- (110) surface of diamond covered with hydrogen except at the reaction site, reaction C2H2(g) → C2H2* (addition to dangling bonds; one C atom bonds to each site) at two top atoms that face each other across a trough (bare C and bare C), 1.07 nm² cell: transition-state theory on rev-vdW-DF2//r2SCAN+rVV10 (remark: r2SCAN+rVV10 missed its lab check on barriers) lg(r/s⁻¹) per free surface site, gas → TS, 1 Torr, 700 °C 1.9, lg(r/s⁻¹) per free surface site, gas → TS, 1 Torr, 900 °C 2.2, lg(r/s⁻¹) per free surface site, gas → TS, 1 Torr, 1100 °C 2.5
- wurtzite ZnO (P63mc), complex formed by a nitrogen-for-oxygen substitution and a sodium-for-zinc substitution, charge -1, C3v symmetry: PBEsol at r2SCAN's lattice ⟨d(N–Zn)⟩ over 3 Zn neighbors of the defect N 1.906 Å
- perovskite BaZrO3 with 2 Bi for Ba and 1 Ba vacancy in 8 formula units, lowest arrangement found, stress-free, space group P4mm: DD-PBE0 on r2SCAN+rVV10 geometries (remark: not checked against measurements) computed E_g 5.31 eV
- amorphous InGaZnO_x (In/Ga/Zn molar ratio 2/1/2), O atom (neighbours Ga at 1.84 Å (which has 4 O), Zn at 1.99 Å (3 O), In at 2.14 Å (5 O); 2.62 Å from the defect) at an O vacancy with one H 2.3 Å away (charge -1; as H on metal; the missing O was bonded to 2 In and 1 Zn; the metals nearest to the vacant site are In at 1.6 Å, In at 1.8 Å, Zn at 2.3 Å, Zn at 2.8 Å and Zn at 3.3 Å): LAK ΔSCF on r2SCAN geometries (remark: not checked against measurements; a learned potential made the glass; metals trap two of the electrons, and in HSE06 such forms are almost never as stable as charge +1; without the cell's charged background, about 0.2 eV higher per unit of positive charge) E_B(O 1s) − ⟨E_B(O 1s, defect-free film)⟩ -0.14 eV
- amorphous In-Ga-Zn oxide (In:Ga:Zn = 1:1:2), O atom (neighbours Ga at 1.86 Å (which has 4 O), Zn at 1.95 Å (4 O), Zn at 1.97 Å (4 O), Zn at 2.00 Å (4 O)), defect-free, quenched sample 7: HSE06 ΔSCF on r2SCAN geometries (remark: not checked against measurements; a learned potential made the glass) E_B(O 1s) − ⟨E_B(O 1s, defect-free film)⟩ 0.36 eV
- hydroxylated HfO2(-111) in the monoclinic phase, with terminal OH at 2.3 per nm², bridging OH at 2.3 per nm² and H2O at 2.3 per nm², etch step *Hf + *OH + HF(g) + NH3(g) → *Hf-F + H2O(g) + NH3(g) (HF turning OH into H2O, with NH3 as the proton's relay), 1.31 nm² cell: ωB97M-V//r2SCAN+rVV10 (remark: not checked against measurements; a higher saddle may lie on the way; the saddle covers only a later part of the step) activation barrier relative to the adsorbed state 0.12 eV
- second intermediate in the aqueous cleavage of the Si-N bond of SiCl(OH)2-NHSiH3 (a cluster model of nitride with leftover Cl) by H2F3⁻, 3 further explicit waters, etchant at 1 mol/L, associative path; at this point: adduct: B3LYP-D4/C-PCM r(Si–N_leaving) 1.932 Å, d(Si–F) of the new bond 1.635 Å, ∠(new ligand–central atom–leaving group) 88 degrees
- clean Co(0001), Cl atom (bonded to 3 Co of the surface; one of 4 alike) of reacted GeCl4 (split into Ge (on Co) and 4 × Cl (on Co)), coverage 1.19 per nm²: r2SCAN on r2SCAN+rVV10 geometries (remark: other products may be lower) ground-state Bader charge of Cl -0.54 e, final-state Bader charge of Cl, including the core-hole charge -0.04 e, number of electrons gained by the adsorbate on core-hole formation from Bader analysis, which overestimates the charge transfer 0.61, highest minus lowest initial-state Cl 2p3/2 core-level shift (CLS) among like atoms 0.06 eV
- structurally rearranged, initially clean (001) face of monoclinic ZrO2 that has adsorbed 8.4 HF molecules per square nanometer, removal of one surface atom as ZrF4(g), 1.07 nm² cell: HSE06//r2SCAN+rVV10 (remark: not checked against measurements; a rebuilt layer, which a real surface needn't reach; an upper bound) removal energy at the easiest site found, with any ligands taken from the surface 3.01 eV
- OH/H-terminated Ge(100)-(2×1) (one of each per dimer, all OH on the same side of the dimer row), band of the C-C stretch of CH3 bonded to C (mixed with the N-C stretch of CH3 bonded to N; N-C stretch of CH2 bonded to C and N; the 2nd highest in wavenumber of 3 such; one mode per cell) at the reacting site after the step O-H* + Hf(NEtMe)4 → O-Hf(NEtMe)3* + HNEtMe, 1.3 nm² cell: r2SCAN+rVV10 (remark: the product may have lower forms) mean bond distance of the stretching bonds 1.525 Å, Cartesian harmonic force constant k coupling the two atoms along their bond 17.5 eV/Å², relative contribution of the named vibration to the band 31 %
- OH/H-terminated Si(100)-(2×1) (one of each per dimer, all OH on the same side of the dimer row), band of the O-H stretch of OH bonded to Si (one mode per cell) at the reacting site before the step O-H* + SiMe3(NMe2) → O-SiMe3* + HNMe2, 1.2 nm² cell: PBEsol (remark: not checked against measurements) IR intensity per cell with the field normal to the surface 19 km/mol
- β-Ga2O3 (C2/m), complex formed by an indium-for-gallium substitution and an oxygen vacancy defect, charge +1, spin 1/2, on the Ga site with 4 O at a mean 1.84 Å and the O site with 3 Ga at a mean 1.91 Å, about Cs symmetry, nucleus: O with 4 Ga at 1.92 to 2.08 Å, 3.99 Å from the atom with the most spin: r2SCAN on HSE06 geometries (remark: this charge is never the stable one; the sign means little, as η is near 1) ¹⁷O quadrupole coupling constant -2.40 MHz
- elementary step Ru(acac)2(CO)2(ads) → Ru(acac)(CO)2(ads) + acac(ads) on CH3-precovered Ru(10-15) (4.1 CH3/nm²), 1.69 nm² cell, acac: acetylacetonate: optB88-vdW//rev-vdW-DF2 (remark: the same calculation in rev-vdW-DF2 missed its lab check on clean surfaces' barriers; DFT didn't follow the whole path) forward activation barrier from the adsorbed reactant 0.58 eV
- cubic Y2O3, complex formed by an aluminum-for-yttrium substitution and an aluminum-for-yttrium substitution, charge +1, spin 1/2, on the Y site with 6 O at a mean 2.28 Å and the Y site with 6 O at a mean 2.28 Å, about C1 symmetry, nucleus: Y with 6 O at 2.24 to 2.34 Å, 3.83 Å from the atom with the most spin: PBEsol on HSE06 geometries (remark: a lower, rearranged state exists; the isotropic part lacks core polarization) ⁸⁹Y isotropic hyperfine coupling constant 1.25 MHz, A_dip(⁸⁹Y) (A∥ = A_iso + 2A_dip) 0.03 MHz
- prereaction complex for gas-phase formation of PtH(CH3)2(OH)(CO) from Pt(CH3)2(CO) and H2O by oxidative addition (OA), singlet: r2SCAN-D4//ωB97X-D3(BJ) (remark: not checked against measurements) H − H(separated reactants) at 298 K -63.1 kJ/mol
- amorphous InGaZnO_x (In/Ga/Zn molar ratio 10/1/1), O atom (bonded to 3 In; 3.71 Å from the defect) at interstitial H (charge -1; as a hydroxyl; nearest metals In at 2.3 Å, Zn at 2.4 Å, In at 2.5 Å, In at 2.7 Å and In at 2.9 Å): LAK on r2SCAN geometries (remark: such values missed their lab check; a learned potential made the glass; it may ionize in a larger cell; metals trap two of the electrons, and in HSE06 such forms are almost never as stable as charge +1; includes a lasting rearrangement of the glass) ¹⁷O C_Q 4.27 MHz
- single Ru adatom at an A step (with a square microfacet) of Au(111): transition-state theory on RPBE with r2SCAN+rVV10's prefactor (remark: the same calculation in r2SCAN+rVV10 missed its lab check on barriers; the adatom is metastable, as it's lower once it enters or rearranges the surface) step-down hop rate per path at 25 °C 2200 s⁻¹, step-down hop rate per path at 100 °C 150000 s⁻¹, step-down hop rate per path at 250 °C 1.8e+07 s⁻¹, step-down hop rate per path at 400 °C 2.6e+08 s⁻¹
- solid Al(C13H25N2)(C4H9)2 (C13H25N2 has SMILES CC(=CC(C)=NC(C)(C)C)[N-]C(C)(C)C, C4H9 has SMILES [CH2-]C(C)C), molecular crystal, space group P21/c, 4 formula units per primitive cell: r2SCAN-D4//rev-vdW-DF2 (remark: the same calculation in rev-vdW-DF2 missed its lab check on differences between like compounds) static-lattice sublimation energy 118.0 kJ/mol, latent heat of sublimation at 298 K, estimated by subtracting 2RT from the static energy 113.1 kJ/mol, dispersion component (D4) of the static energy of sublimation 83.7 kJ/mol
- amorphous InGaZnO4 cooled from the melt at 270 K/ps, O atom (bonded to 2 In, 1 Ga and 1 Zn; to 1 In and 3 Zn without the defect; 2.76 Å from the defect) at an O vacancy with one H 3.5 Å away (charge -1; as H on metal; the missing O was bonded to 1 In and 3 Zn; the metals nearest to the vacant site are In at 1.6 Å, In at 1.8 Å, Zn at 2.0 Å, Zn at 3.6 Å and In at 3.9 Å): r2SCAN (remark: not checked against measurements; a learned potential made the glass; metals trap two of the electrons, and in HSE06 such forms are almost never as stable as charge +1; includes a lasting rearrangement of the glass; without the cell's charged background, about 0.2 eV higher per unit of positive charge; with the core hole its sign may differ) initial-state O 1s core-level binding energy shift relative to the O average in the defect-free film 0.25 eV, initial-state oxygen 1s core-electron binding energy minus that of the same atom without the defect 0.09 eV
- Au/1T-HfS2 monolayer (single adatom): r2SCAN+rVV10 (remark: may depend on the cell and k-mesh) adatom–S bond length (shortest) at the most stable site 2.26 Å, height h at the preferred adsorption site, above the top atom of the clean surface 0.71 Å, Bader charge at the lowest-energy site 0.05 e, magnitude of the Hirshfeld atomic spin population N↑ − N↓ of the adatom at the minimum-energy site 0.00 Bohr magnetons
- solid Ca(C5Me5)2(thf)2, molecular crystal, space group C2/c, 4 formula units per primitive cell, hypothetical packing copied from the Sr analogue: r2SCAN-D4//rev-vdW-DF2 (remark: the same calculation in rev-vdW-DF2 missed its lab check on differences between like compounds) static-lattice sublimation energy 151.4 kJ/mol, latent heat of sublimation at 298 K, estimated by subtracting 2RT from the static energy 146.5 kJ/mol, dispersion component (D4) of the static energy of sublimation 94.9 kJ/mol
- amorphous In-Ga-Zn oxide (In:Ga:Zn = 4:1:1), In atom (bonded to 6 O at 2.10 to 2.28 Å), defect-free, quenched sample 7: r2SCAN with semicore states (remark: such values missed their lab check, which had only other elements; a learned potential made the glass) ¹¹⁵In NQCC (C_Q) -261 MHz
- TaSi2 (P6222), niobium-for-tantalum substitution, rich limits set by the pure elements or spontaneous vacancies, ignoring other compounds: RPBE on r2SCAN geometries (remark: not checked against measurements) dissolution energy of Nb from bulk Nb (Ta-rich) -0.26 eV, dissolution energy of Nb from bulk Nb (Si-rich) -1.59 eV
- wurtzite-type AlN with iron substituted on 16.7% of the cation sites, stress-free, one quasi-random Al40Fe8N48 cell, uniform polarization reversal through the layered hexagonal structure: r2SCAN (remark: the same calculation in r2SCAN+rVV10 missed its lab check; an electronic state is unsure; real films switch at far lower fields) intrinsic coercive field from max. dE/dP along the path, forward switching 30.2 MV/cm, intrinsic coercive field from the maximum slope of the switching path, backward 30.0 MV/cm
- amorphous SiO2 on β-Ga2O3(-201), Si atom (bonded to 3 O at 1.60 to 1.64 Å and 1 Si at 2.28 Å; 2.6 Å from the defect's centre; 2.5 Å into the amorphous SiO2 from the interface) at an O vacancy (charge 0; 1.3 Å into the amorphous SiO2 from the interface) in a stack: r2SCAN ΔSCF on HSE06 geometries (remark: atoms' shifts narrowly missed their lab check; one small model of the interface; the frozen core made Si's shifts 12% too large in test molecules) Si 2p chemical shift relative to the same atom in the absence of the defect -2.33 eV
- the gas-phase protolysis MoF6 + CH3SH → Mo(CH3S)F5 + HF: CCSD(T)//ωB97X-D3(BJ) (remark: the same calculation in ωB97M-V missed its lab check on activation energies; its basis overbinds saddles with such heavy atoms, so the barrier is probably too low) Δ‡H at 298 K (singlet PES, referenced to separated reactants) 60.2 kJ/mol
- an adlayer of NiCp on Al-terminated NiAl(100), 1.49 nm² cell: rev-vdW-DF2 (remark: a forced packing, past saturation) Φ(θ = 5.4 nm⁻²) 4.50 eV, average net Bader charge on each adsorbate at 5.4 nm^-2 -1.30 e
- ZrN (Fm-3m), gallium-for-zirconium substitution: PBEsol on r2SCAN geometries (remark: not checked against measurements) heat of solution of gallium (references: bulk Ga and bulk Zr) 4.60 eV
- the aqueous cleavage of the Si-N bond of Si(SiH3)2(NH2)-NHSiH3 (a cluster model of silicon-rich nitride) by HF with H3O⁺, 3 further explicit waters, etchant at 1 mol/L, its parts already together, associative path: LC-ωPBE-D3(BJ)/SMD//B3LYP-D4 (remark: this method missed its lab check; the change with temperature is unreliable; probably overstates the barrier, as another protonated group would leave first; rough, as its top isn't a saddle; ωB97M-V's Si-N barriers are far below those from measured etch rates) common logarithm of the transition-state theory (TST) rate per bond per second with 1 molar pre-associated etchant at 80 °C 9.1
- clean Al(111), ordered monolayer of the phosphonic acid C8H19O3P (R-PO(OH)2 → RPO3* + H2, R = octyl): optB88-vdW on rev-vdW-DF2 geometries (remark: this kind of calculation missed its lab check; at one density or more, the molecules pull a cation off the surface, and may etch it) coverage Γ of lowest E per molecule (tested at 3.63, 4.15 and 4.84) 4.84 molecules/nm²
- ferroelectric Pca21-phase ZrO2 with uncompensated V_O (3.12% of O sites), (001) film at -2% biaxial strain, Zr32O62 cell, uniform polarization reversal through the tetragonal structure: HSE06 on r2SCAN+rVV10 geometries (remark: not checked against measurements) polarisation switching barrier 39.8 meV per formula unit
- a-Ga-Zn-O (cation ratio Ga:Zn = 1:2), O atom (bonded to 1 Ga and 2 Zn at 1.83 to 1.99 Å), defect-free, quenched sample 7: LAK on r2SCAN geometries (remark: such values missed their lab check; a learned potential made the glass) ¹⁷O C_Q 3.60 MHz